DFT results

When orthorhombic CH3GeNO in Pnma (external pressure of 4 GPa) is calculated with HSE06+D3, the longest Ge–neighbour distance in the first coordination sphere is 1.512 Å and the ΔV/V is -21.71 %.